Cu2MoWTa4 in Amm2 / HSE12s+SOC / calculated band gap 0.00 eV